Calculated properties

| formula | symmetry | functional | formation energy [eV/atom] |
|---|---|---|---|
| Pb8Zr4Ti3GeO24 | I4mm | r²SCANh | -2.50 |
| orthorhombic ZrP2S7 | No. 70 | r²SCAN+rVV10 | -0.74 |